Calculated properties

* Ga-Zn-O in the amorphous phase (Ga:Zn at. ratio 1:2), Zn atom (bonded to 4 O; 2.94 Å from the defect) at an O vacancy with one H 3.9 Å away (charge -1; as H on metal; the missing O was bonded to 4 Zn; the metals nearest to the vacant site are Zn at 1.6 Å, Zn at 1.8 Å, Zn at 1.9 Å, Zn at 2.1 Å and Zn at 2.9 Å): r²SCAN (remark: not checked against measurements; a learned potential made the glass; it may ionize in a larger cell; metals trap two of the electrons, and in HSE06 such forms are almost never as stable as charge +1; without the cell's charged background, about 0.2 eV higher per unit of positive charge; with the core hole its sign may differ) Zn 1s binding energy shift without final-state effects, relative to the Zn average in the defect-free film -0.05 eV, change in the atom's initial-state Zn 1s binding energy on introducing the defect 0.11 eV
* amorphous In-Ga-Zn oxide (In:Ga:Zn = 2:1:3), Zn atom (bonded to 4 O and 1 H; to 4 O without the defect; 1.86 Å from the defect) at interstitial H (charge -1; as H on metal; nearest metals Zn at 1.7 Å, Zn at 1.9 Å, Zn at 2.5 Å, Zn at 2.8 Å and Zn at 3.1 Å): r²SCAN (remark: not checked against measurements; a learned potential made the glass; usually not the lowest form at this charge; includes a lasting rearrangement of the glass; without the cell's charged background, about 0.2 eV higher per unit of positive charge; with the core hole its sign may differ) Zn 1s binding energy shift without final-state effects, relative to the Zn average in the defect-free film -0.02 eV, change in the atom's initial-state Zn 1s binding energy on introducing the defect -0.22 eV
* In-Zn-O in the amorphous phase (In:Zn at. ratio 1:1), Zn atom (neighbours O at 1.97, 1.99, 2.01 and 2.13 Å; nearest metal Zn at 2.85 Å; 2.23 Å from the defect) at interstitial H (charge +1; as a hydroxyl; nearest metals Zn at 2.2 Å, In at 2.6 Å, In at 2.7 Å, In at 2.7 Å and In at 2.9 Å): r²SCAN (remark: not checked against measurements; a learned potential made the glass; without the cell's charged background, about 0.2 eV higher per unit of positive charge; with the core hole its sign may differ) Zn 1s binding energy shift without final-state effects, relative to the Zn average in the defect-free film 0.28 eV, change in the atom's initial-state Zn 1s binding energy on introducing the defect 0.25 eV
* amorphous InGaZnO_x (In/Ga/Zn molar ratio 5/1/6), Zn atom (neighbours O at 1.94, 2.01 and 2.10 Å; H at 1.58 Å; nearest metal Zn at 2.73 Å; 1.58 Å from the defect) at interstitial H (charge -1; as H on metal; nearest metals Zn at 1.6 Å, In at 2.6 Å, Zn at 2.7 Å, Ga at 3.1 Å and Zn at 3.1 Å): r²SCAN (remark: not checked against measurements; a learned potential made the glass; usually not the lowest form at this charge; includes a lasting rearrangement of the glass; without the cell's charged background, about 0.2 eV higher per unit of positive charge; with the core hole its sign may differ) Zn 1s binding energy shift without final-state effects, relative to the Zn average in the defect-free film 0.58 eV, change in the atom's initial-state Zn 1s binding energy on introducing the defect 0.59 eV
* amorphous In-Zn oxide (In:Zn = 1:5), Zn atom (bonded to 4 O; 2.31 Å from the defect) at interstitial H (charge +1; as a hydroxyl; nearest metals Zn at 2.3 Å, Zn at 2.3 Å, Zn at 2.6 Å, Zn at 2.6 Å and Zn at 2.7 Å): r²SCAN (remark: not checked against measurements; a learned potential made the glass; without the cell's charged background, about 0.2 eV higher per unit of positive charge; with the core hole its sign may differ) Zn 1s binding energy shift without final-state effects, relative to the Zn average in the defect-free film 0.04 eV, change in the atom's initial-state Zn 1s binding energy on introducing the defect 0.14 eV
* In-Zn-O in the amorphous phase (In:Zn at. ratio 1:2), Zn atom (bonded to 4 O; 2.52 Å from the defect) at an O vacancy (charge +2; the missing O was bonded to 2 In and 2 Zn; nearest metals In at 2.4 Å, Zn at 2.5 Å, Zn at 2.7 Å, In at 2.8 Å and Zn at 2.9 Å): r²SCAN (remark: not checked against measurements; a learned potential made the glass; includes a lasting rearrangement of the glass; without the cell's charged background, about 0.2 eV higher per unit of positive charge; with the core hole its sign may differ) Zn 1s binding energy shift without final-state effects, relative to the Zn average in the defect-free film 0.75 eV, change in the atom's initial-state Zn 1s binding energy on introducing the defect 0.48 eV
* amorphous In-Zn oxide (In:Zn = 1:3), Zn atom (bonded to 4 O; 3.88 Å from the defect) at an O vacancy with one H 3.0 Å away (charge -1; as H on metal; the missing O was bonded to 1 In and 3 Zn; the metals nearest to the vacant site are Zn at 1.4 Å, Zn at 1.5 Å, In at 2.1 Å, Zn at 2.5 Å and Zn at 3.2 Å): r²SCAN (remark: not checked against measurements; a learned potential made the glass; it may ionize in a larger cell; metals trap two of the electrons, and in HSE06 such forms are almost never as stable as charge +1; without the cell's charged background, about 0.2 eV higher per unit of positive charge; with the core hole its sign may differ) Zn 1s binding energy shift without final-state effects, relative to the Zn average in the defect-free film -0.01 eV, change in the atom's initial-state Zn 1s binding energy on introducing the defect -0.20 eV
* amorphous InGaZnO_x (In/Ga/Zn molar ratio 1/3/6), Zn atom (bonded to 4 O; 3.60 Å from the defect) at an O vacancy holding one H (charge -1; as H on metal; the missing O was bonded to 4 Zn; nearest metals Zn at 1.6 Å, Zn at 1.8 Å, Zn at 1.8 Å, Zn at 2.3 Å and Zn at 3.1 Å): r²SCAN (remark: not checked against measurements; a learned potential made the glass; metals trap two of the electrons, and in HSE06 such forms are almost never as stable as charge +1; without the cell's charged background, about 0.2 eV higher per unit of positive charge; with the core hole its sign may differ) Zn 1s binding energy shift without final-state effects, relative to the Zn average in the defect-free film -0.07 eV, change in the atom's initial-state Zn 1s binding energy on introducing the defect -0.07 eV
* Ga-Zn-O in the amorphous phase (Ga:Zn at. ratio 1:1), Zn atom (neighbours O at 1.97, 1.98 and 2.06 Å; H at 1.62 Å; nearest metal Ga at 3.02 Å; 1.62 Å from the defect) at interstitial H (charge -1; as H on metal; nearest metals Zn at 1.6 Å, Zn at 1.7 Å, Ga at 3.2 Å, Ga at 3.2 Å and Ga at 3.5 Å): r²SCAN (remark: not checked against measurements; a learned potential made the glass; usually not the lowest form at this charge; includes a lasting rearrangement of the glass; without the cell's charged background, about 0.2 eV higher per unit of positive charge; with the core hole its sign may differ) Zn 1s binding energy shift without final-state effects, relative to the Zn average in the defect-free film 0.36 eV, change in the atom's initial-state Zn 1s binding energy on introducing the defect 0.34 eV
* amorphous InGaZnO_x (In/Ga/Zn molar ratio 1/1/4), Zn atom (bonded to 4 O; to 5 O without the defect; 2.33 Å from the defect) at interstitial H (charge +1; as a hydroxyl; nearest metals Zn at 2.3 Å, Ga at 2.4 Å, Zn at 2.5 Å, Ga at 2.6 Å and Zn at 3.1 Å): r²SCAN (remark: not checked against measurements; a learned potential made the glass; includes a lasting rearrangement of the glass; without the cell's charged background, about 0.2 eV higher per unit of positive charge; with the core hole its sign may differ) Zn 1s binding energy shift without final-state effects, relative to the Zn average in the defect-free film 0.11 eV, change in the atom's initial-state Zn 1s binding energy on introducing the defect 0.20 eV
* amorphous InGaZnO_x (In/Ga/Zn molar ratio 5/1/3), Zn atom (bonded to 4 O; 2.87 Å from the defect) at interstitial H (charge +1; as a hydroxyl; nearest metals In at 2.5 Å, Ga at 2.5 Å, Zn at 2.9 Å, In at 2.9 Å and In at 3.1 Å): r²SCAN (remark: not checked against measurements; a learned potential made the glass; includes a lasting rearrangement of the glass; without the cell's charged background, about 0.2 eV higher per unit of positive charge; with the core hole its sign may differ) Zn 1s binding energy shift without final-state effects, relative to the Zn average in the defect-free film 0.51 eV, change in the atom's initial-state Zn 1s binding energy on introducing the defect 0.13 eV